First-principles data

Crystal; Symmetry; System; Theory; Remark; Result
O4 Si1 Sr2; I4/mmm; -; AM05; -; orientationally averaged effective hole mass (harmonic average) 1.163 mₑ
Al2 Ga1 N4 Sc1; Pmm2; -; r2SCAN; doubtful; orientationally averaged effective hole mass (harmonic average) 0.893 mₑ
Cu3 Sb1 Se4; P-43m; on the lattice of Cu3AsSe4; r2SCAN; -; density of states N(E) averaged over approximately EF ± 0.2 eV 0.248 states/eV per atom
Cd1 Hg3 Se2 Te2; R3m; -; optPBE-vdW; -; V/N 34.0 Å³/atom
half-Heusler TiIrAs; -; at 8 GPa; PET-OMAD-S (machine-learned potential); without LO-TO splitting; maximum zone-center phonon frequency (no LO-TO splitting) 268 cm-1
Bi3S3Se2; I4/mmm; -; LDA; -; calculated band gap 0.00 eV
Se2 Zr1; R-3m; -1.5% biaxial strain in the (0001) plane; BEEF-vdW; -; V/N 27.9 Å³/atom
Hf2 N6 Ti3 Zr1; C2/m; -0.8% uniaxial strain along [100]; PET-MAD-S 1.6 (machine-learned potential); -; softest optical mode frequency at q = 0 (negative if unstable) 108.1 cm-1
As1 Rb1 S2; Cc; -; PBEsol; -; Debye temperature ΘD from the average sound velocity 122.9 K
Ga4 N1 Sb3; Pmm2; -; PBEsol; -; density of states N(E) averaged over approximately EF ± 0.2 eV 0.126 states/eV per atom
Lu2Se3; C2/m; -; r2SCAN; -; B0 48 GPa
In2Ga2AlAs2Sb3; Cm; -; GAM; -; V/N 31.0 Å³/atom
Al1 Ge1 Si1 Ti2; Imm2; -; r2SCAN; -; V/N 15.4 Å³/atom
As1 In3 P2; Cm; -; PBEsol; -; Debye temperature ΘD from the average sound velocity 273.1 K
Ga1 Sb1 Si1; P-3m1; -; r2SCAN; -; density of states N(E) averaged over approximately EF ± 0.2 eV 0.033 states/eV per atom
Ag2 Cu2 P4 Sr3; P-3m1; -; rMS-RPBEl; -; density of states N(E) averaged over approximately EF ± 0.4 eV 0.369 states/eV per atom
Al1 As2 In3 Sb2; R3m; +2.4% biaxial strain in the (0001) plane; TPSS; -; density of states N(E) averaged over approximately EF ± 0.2 eV 0.037 states/eV per atom
Mg2BeZn3Te6; P3m1; -; PET-OMat-S (machine-learned potential); -; B0 40 GPa
CdZn2STeSe; C2; -; PBEsol; -; softest optical mode frequency at q = 0 (negative if unstable) 47.25 cm-1
Al1 Mg1 Ni1 Pd1; I4/mmm; -; LAK; -; density of states N(E) averaged over approximately EF ± 0.4 eV 0.428 states/eV per atom
Ca1 Cd1 Cu4; F-43m; -; r2SCAN; -; softest optical mode frequency at q = 0 (negative if unstable) 98.35 cm-1
VSnO4; I41md; -; HSE06; -; "frequency of the highest optical mode at Γ in the computed cell 814.4 cm-1; largest on-site spin moment 0.884 Bohr magnetons"
Se1 Si2 Te1 Zr2; P4mm; -; PBEsol; -; V/N 19.6 Å³/atom
Cd5 Mg1 S2 Te4; P3m1; -; HSE06; -; formation energy from the elements -0.71 eV atom⁻¹
Al1 In1 N2; P-4m2; +1% uniaxial strain along [100]; SOGGA11; -; softest optical mode frequency at q = 0 (negative if unstable) 199.5 cm-1
Hf1 Mg1 Pd2; Fm-3m; -; BEEF-vdW; -; "density of states N(E) averaged over approximately EF ± 0.2 eV 0.628 states/eV per atom; average electron speed at the Fermi level 5.690 10⁵ m/s"
Cd4 Mg2 S5 Se1; Pmm2; -; BEEF-vdW; -; V/N 20.8 Å³/atom
F6 In1 Na1 Sr1; P312; -; MS-PBEl; -; formation energy from the elements -2.98 eV atom⁻¹
Zr3NiN; Cmcm; -; PET-OMAD-S (machine-learned potential); -; V/N 15.7 Å³/atom
Hg2 Mg2 S5 Zn1; R3m; -; HISS+SOC; -; calculated band gap 1.93 eV
Al1 La1 Li2 O4; I-42m; +0.8% biaxial strain in the (110) plane; r²SCAN+D3(BJ); -; "energy difference ΔE with respect to the unstrained lattice 0.832 meV atom⁻¹; ⟨σ∥⟩ (tension positive) 1.479 GPa"
Al2 Ba1 Pt2; I4/mmm; -; HSE12; -; density of states N(E) averaged over approximately EF ± 0.2 eV 0.356 states/eV per atom